Within HISS, B_{i} in monoclinic hafnium dioxide [P2_1/c] (total magnetic moment 1 μB for q = -2 and 0 μB for q = -3, metastable configuration at q = -2) (remark: one charge is never the lowest (negative U); the host also self-traps holes; such values missed their lab check) is found to have an emission width at 0 K (hole capture at charge -3) of 0.48 eV.